{"compound": "Al3PAsSb", "space_group": "P3m1, #156", "method": "WC", "orientationally averaged effective hole mass (harmonic average) [mₑ]": 0.235}
{"compound": "ordered Mg0.5Zn0.5O", "space_group": "R-3m, #166", "system": "+2% biaxial strain in the (0001) plane, other dimensions held", "method": "WC", "remark": "doubtful", "orientationally averaged effective hole mass (harmonic average) [mₑ]": 1.150}